When an O vacancy complexed with NH near the m-HfO2(001)/a-SiO2 heterointerface (0.2 Å from interface 1, on the monoclinic HfO2 side) is calculated with HSE06 (remark: one site in one model; not checked against measurements), the binding energy with respect to a gas-phase NH radical, positive when bound, with charge q = +1 before and after is 4.73 eV, the binding energy with respect to a gas-phase NH radical, positive when bound, with charge q = 0 before and after is 6.63 eV and the binding energy (positive if bound) relative to a free NH radical (Fermi level at the CBM of monoclinic HfO2) is 6.16 eV.